Computed values

transition-state theory on HSE06-D3(BJ)//r2SCAN+rVV10 run on amorphous SiO2 surface bearing 4.1 OH groups per nm², reaction O-H* + MoO2Cl2 → O-MoO2Cl* + HCl at a full inhibitor layer of trimethoxy(propyl)silane (bound by Si(nPr)(OMe)3 + H* → SiC5H13O2* + CH4O; 2.8 per nm²), 1.45 nm² supercell, gas pressure 10 Pa (remark: not checked against measurements; one patch of a glass that a learned potential made; the slab has a lower form; with estimated vibrations) finished: Arrhenius activation energy of the reaction from the adsorbed state (400 °C) = 1.37 eV, log10 of the rate constant of the reaction from the adsorbed state in s⁻¹ (400 °C) = 1.1, log10 of the reverse rate constant in s⁻¹ (400 °C) = 12.4, log10 of the reaction probability per collision (400 °C) = -12.9